Simulation summary

When Ba3HfTi2O9 (P-3m1) is calculated with r²SCAN, the high-frequency relative permittivity is 5.35, the frequency of the lowest Γ-point optical mode is -111 1/cm and the frequency of the highest optical mode at the Γ point (LO–TO splitting included) is 778 1/cm.